DFT results

r2SCAN0 gives Hg5S3Te6Zn4 (P1) (remark: doubtful: it includes the strain energy of another functional's geometry) a mixing energy relative to Hg3STe2 and Zn3STe2 in the P3m1 structure of 12.51 meV atom⁻¹.